Q: What does hybrid DFT (HSE06) give for a substitutional Er impurity at the Si site (Er_Si) in hafnon (HfSiO4) (remark: this charge state isn't settled)?
A: The nearest-neighbour Er–O distance, charge state +3 is 1.99 Å, the off-center displacement of Er (charge state +3) is 1.56 Å, the nearest-neighbour Er–O distance, charge state +2 is 2.01 Å, the off-center displacement of Er (charge state +2) is 1.38 Å, the nearest-neighbour Er–O distance, charge state +1 is 1.99 Å and the off-center displacement of Er (charge state +1) is 0.65 Å.